crystal, space group, case, theory, remark, IP [eV]
(111)-oriented c-silicon surface, -, "15.7 Å film, hydrogen-capped", HSE06@PBE, -, 5.1
(11-20)-oriented rhombohedral Ge3Si surface, "R3m, #160", "12.0 Å film, hydrogen-capped", PBEsol, -, 4.3
In2SeS, R3m, "sheet, 1 layer", LDA, doubtful, 6.1
(100)-oriented tetragonal germanium dioxide surface, -, 4.4 Å film, LDA, -, 8.8
(11-20)-oriented trigonal Ga3P2Sb surface, "P3m1, #156", 7.9 Å film, HSE06, -, 5.3
(110)-oriented B2 rubidium chloride surface, -, 16.5 Å film, HSE06@PBE, -, 6.5
monoclinic hafnium trisulfide, "P2_1/m, #11", "two-dimensional (2D) nanosheet, 2 layers", PBE0@PBE, -, 6.8
(100)-oriented orthorhombic Si3GeSn2 surface, "Imm2, #44", "8.2 Å film, hydrogen-capped", PW91, -, 4.5
Al2SeS, -, two-dimensional (2D) nanosheet, LDA, -, 6.3
(110)-oriented tetragonal niobium phosphide surface, "I4_1md, #109", 12.9 Å film, r²SCAN, -, 3.9
MgPbSeTe, R3m, "(11-20) surface, 4.3 Å film", r²SCAN, -, 5.4
(001)-oriented cotunnite lead fluoride surface, -, 3.9 Å film, HSE06@PBE, -, 7.8